Calculated properties

Q: What does PBEsol give for Fe3Co3Mn2 (Fmmm) (remark: doubtful)?
A: The formation energy is -0.03 eV per atom.

Task: estimate the r2SCAN+rVV10 result for YFe₂Ge₂ (#139).
Answer: formation energy -0.50 eV per atom

Q: What does r²SCAN give for Sc₈Si₂N₂Se₃S (#12)?
A: The formation energy is -1.56 eV per atom.

Task: estimate the rVV10 result for CH4N2Te (P21/c).
Answer: formation energy -0.09 eV per atom

Q: What does LDA give for MgBeSi₂As₄ (#82)?
A: The formation energy is -0.21 eV per atom.

Task: estimate the vdW-DF3-opt2 result for dibarium nitride (#166).
Answer: formation energy -0.59 eV per atom

Q: What does MACE-MPA-0 (machine-learned potential) give for AgNiI₄ (#5)?
A: The formation energy is -0.27 eV per atom.

Q: What does PBEsol give for Mg₂PSb₃ (#36)?
A: The formation energy is 0.02 eV per atom.